{"formula": "cubic ScTaFe2 intermetallic", "sg": "Fm-3m", "xc": "DFT (PBEsol)", "volume [Å³ per atom]": 13.9}
{"formula": "orthorhombic KLaSn2O6 (potassium lanthanum tin oxide)", "sg": "Amm2", "case": "lattice fixed to that of KLaTi2O6", "xc": "revPBE", "calculated band gap [eV]": 2.10}
{"formula": "monoclinic As3Sb", "sg": "Pm", "case": "uniaxially strained by +0.8% along [001]", "xc": "DFT (PBEsol)", "lattice constant a [Å]": 4.151, "lattice constant b [Å]": 3.924, "lattice constant c [Å]": 5.784, "density [g/cm³]": 6.132, "mean distance to the nearest neighbour [Å]": 2.583, "shortest distance from Sb to its first shell of neighbours [Å]": 2.716}
{"formula": "rhombohedral Sc4InN5 (scandium indium nitride)", "sg": "R-3m", "case": "(0001) plane strained biaxially by -1.6%", "xc": "BLYP", "volume [Å³ per atom]": 11.9}
{"formula": "Sr2NbTiO6", "sg": "P4/mmm", "xc": "MACE-MPA-0 (machine-learned potential)", "lowest optical phonon at the zone centre (negative if imaginary) [cm⁻¹]": -71.27}
{"formula": "orthorhombic Sr2TiPbO6 (strontium titanium lead oxide)", "sg": "Amm2", "xc": "SevenNet-l3i5 (machine-learned potential)", "formation energy [eV per atom]": -2.37}
{"formula": "cubic Mg24LuEu4 intermetallic", "sg": "I-43m", "xc": "PBE+U", "lattice constant a [Å]": 11.49}
{"formula": "trigonal GaB3As2Sb2", "sg": "P3m1", "case": "at p = 4 GPa", "xc": "DFT (LDA)", "density of states within about 0.2 eV of the Fermi level [states/eV per atom]": 0.051}